Formula, Space group, System, Method, Remark, Result
Sr4Rh2Au2CN, "I4/mmm, tetragonal", -, SCAN, doubtful: it includes the strain energy of another functional's geometry, enthalpy of formation -0.7 eV per atom
double perovskite Ba2MgUO6, -, "neutral Ba-site vacancy, 40-atom supercell", PBEsol, -, total magnetization of the cell 2 Bohr magnetons; maximum atom-resolved spin moment 0.074 Bohr magnetons
W5Mo3, "P4/mmm, tetragonal", "neutral W-site vacancy (site 2 of 3), 32-atom cell, Mo-rich growth conditions", optB88-vdW, doubtful: it includes the strain energy of another functional's geometry, formation energy E_f 3.0 eV
Mg2Cd3S5, "Imm2, orthorhombic", "neutral antisite Cd on the Mg sublattice, 30-atom cell, chemical potentials of the pure elements", MACE-MPA-0 (machine-learned potential), -, formation energy E_f 1.6 eV
CaYSe2, "R-3m, rhombohedral", -, LDA, -, average DOS within approximately ±0.4 eV of the Fermi level 0.369 states/eV per atom
Ta2NbMo5(100) surface, "I4/mmm, tetragonal", thickness t = 9.0 Å, PBEsol, -, surface energy per unit area 3.0 J m-2
Y4Au3Zn, "Pmm2, orthorhombic", "neutral Zn-site vacancy, 32-atom supercell", r²SCAN, -, average DOS within approximately ±0.4 eV of the Fermi level 0.758 states/eV per atom
In2GaBP4, Pmm2, -, PET-OMAD-S (machine-learned potential), -, G_Hill 41.64 GPa; Young's modulus (Voigt–Reuss–Hill average) 106.8 GPa; formation energy referenced to the Pmm2 phases of Ga3BP4 and In3BP4 29.96 meV atom⁻¹; isotropic Poisson ratio (VRH) 0.282; empirical Vickers hardness estimate 6.288 GPa; longitudinal wave speed cL in a polycrystal 5.524 km s⁻¹
Mg4PdBi(001) surface, "C2/c, monoclinic", thickness t = 5.3 Å, PET-OMat-S (machine-learned potential), -, surface energy per unit area 0.7 J m-2
barite-type KBF4, -, -, HISS, -, theoretical band-gap energy 11.5 eV
SrMgPd2, "R-3m, rhombohedral", -, PBEsol, -, elastic Debye temperature θD 244.2 K
AgIn4, I4/m, -, PET-OMAD-S (machine-learned potential), -, enthalpy of formation 0.0 eV per atom
Ni8Al, "I4/mmm, tetragonal", -, PET-OMat-S (machine-learned potential), -, enthalpy of formation -0.2 eV per atom
La3Rh2In3, C2/m, "(010) surface, 11.9 Å film", HSEsol, -, average DOS within approximately ±0.2 eV of the Fermi level 0.548 states/eV per atom
La3Ru, "Pnma, orthorhombic", "Os substitutional on Ru, 1 of 8 replaced", HSE06, doubtful: the cell isn't fully relaxed, average DOS within approximately ±0.4 eV of the Fermi level 0.871 states/eV per atom
LaRuIrB2, "I-4m2, tetragonal", "Mn substitutional on Ru, 20% Mn substitution", r²SCAN, -, average DOS within approximately ±0.4 eV of the Fermi level 0.437 states/eV per atom
Ba2CaRuO6, "Fm-3m, cubic", -, WC, not the ground state, enthalpy of formation -2.3 eV per atom
ScFeIrRh, "F-43m, cubic", "neutral Ir-site vacancy, 32-atom cell, chemical potentials of the pure elements", N12, doubtful: it includes the strain energy of another functional's geometry, formation energy E_f 1.4 eV
Mo2CoAl9, "P1, triclinic", -, LDA, -, average DOS within approximately ±0.4 eV of the Fermi level 0.515 states/eV per atom
Na2CuF4(010) surface, "P21/c, monoclinic", thickness t = 13.8 Å, r²SCAN, -, net magnetization 0.1 μB/atom
WSe3O12, "C2, monoclinic", -, r²SCAN, -, average distance from Se to its 6 nearest neighbors 1.828 angstrom; average distance from W to its 6 nearest neighbors 1.908 angstrom
CaRhAl5, "P4/mmm, tetragonal", "Cd substitutional on Al (12-fold site), 1 of 20 replaced", rev-vdW-DF2, -, average DOS within approximately ±0.4 eV of the Fermi level 0.368 states/eV per atom
ScRh3(311) surface, "Pm-3m, cubic", thickness t = 3.5 Å, HISS, doubtful: it includes the strain energy of another functional's geometry, surface energy per unit area 2.4 J m-2
MgPtIn, F-43m, -, HISS, -, volume per atom 21 A^3/atom